Computed values

formula & space group & theory & L* (CIELAB colour) & CIELAB a* & color parameter b* & CIE 1976 a,b chroma \\
\hline
CoRu$_5$V$_4$ & P4/mmm, no. 123 & r2SCAN meta-GGA & 83 & 1 & -2 & 2 \\
In$_2$La$_2$PtRh$_3$ & P3m1, no. 156 & r2SCAN meta-GGA & 79 & -3 & 2 & 4 \\
In$_2$SrZn & Cmcm, no. 63 & r2SCAN meta-GGA & 83 & 0.00 & -2 & 2 \\
AlPd$_2$SnSr & P4/nmm, no. 129 & r2SCAN meta-GGA & 81 & 3 & 9 & 9 \\